{"compound": "Ti2Ru4SnSi", "space_group": "P4/mmm", "method": "r2SCAN", "energy of formation [eV per atom]": -0.78}
{"compound": "Ni₂₈Pt₄Ge₃₀BAs", "space_group": "P1", "method": "r2SCAN", "energy of formation [eV per atom]": -0.27}